1. In-Zn-O in the amorphous phase (In:Zn at. ratio 1:3), Zn atom (bonded to 4 O; to 5 O without the defect; 2.19 Å from the defect) at interstitial H (charge -1; as a hydroxyl; nearest metals Zn at 2.2 Å, Zn at 2.4 Å, Zn at 2.4 Å, In at 2.6 Å and Zn at 2.7 Å): r2SCAN meta-GGA (remark: not checked against measurements; a learned potential made the glass; it may ionize in a larger cell; metals trap two of the electrons, and in HSE06 such forms are almost never as stable as charge +1; includes a lasting rearrangement of the glass; without the cell's charged background, about 0.2 eV higher per unit of positive charge; with the core hole its sign may differ) initial-state ΔBE(Zn 1s) vs. the Zn mean in the defect-free film 0.39 eV, initial-state ΔBE(Zn 1s) vs. the same atom without the defect 0.55 eV
2. amorphous In-Ga-Zn-O (In:Ga:Zn = 1:1:2), Zn atom (bonded to 3 O; 3.95 Å from the defect) at an O vacancy (charge +2; the missing O was bonded to 2 Ga and 1 Zn; nearest metals Ga at 1.7 Å, Zn at 1.9 Å, Ga at 1.9 Å, Zn at 3.3 Å and In at 3.3 Å): r2SCAN meta-GGA (remark: not checked against measurements; a learned potential made the glass; the structure isn't a minimum in HSE06; includes a lasting rearrangement of the glass; without the cell's charged background, about 0.2 eV higher per unit of positive charge; with the core hole its sign may differ) initial-state ΔBE(Zn 1s) vs. the Zn mean in the defect-free film 0.58 eV, initial-state ΔBE(Zn 1s) vs. the same atom without the defect 0.11 eV
3. amorphous In-Ga-Zn-O (In:Ga:Zn = 1:3:6), Zn atom (bonded to 4 O; to 5 O without the defect; 2.38 Å from the defect) at an O vacancy holding two H (charge +2; as one H on metal and a hydroxyl; the missing O was bonded to 1 Ga and 3 Zn; nearest metals Ga at 1.7 Å, Zn at 2.0 Å, Zn at 2.1 Å, Zn at 2.4 Å and Ga at 3.3 Å): r2SCAN meta-GGA (remark: not checked against measurements; a learned potential made the glass; includes a lasting rearrangement of the glass; without the cell's charged background, about 0.2 eV higher per unit of positive charge; with the core hole its sign may differ) initial-state ΔBE(Zn 1s) vs. the Zn mean in the defect-free film 0.60 eV, initial-state ΔBE(Zn 1s) vs. the same atom without the defect 0.22 eV
4. low-density amorphous InGaZnO4 (5.24 g/cm³), Zn atom (bonded to 4 O; 3.94 Å from the defect) at an O vacancy (charge +2; the missing O was bonded to 2 Ga and 2 Zn; nearest metals Zn at 1.8 Å, Zn at 2.5 Å, Ga at 2.5 Å, Ga at 2.6 Å and Zn at 3.5 Å): r2SCAN meta-GGA (remark: not checked against measurements; a learned potential made the glass; includes a lasting rearrangement of the glass; without the cell's charged background, about 0.2 eV higher per unit of positive charge; with the core hole its sign may differ) initial-state ΔBE(Zn 1s) vs. the Zn mean in the defect-free film 0.19 eV, initial-state ΔBE(Zn 1s) vs. the same atom without the defect -0.09 eV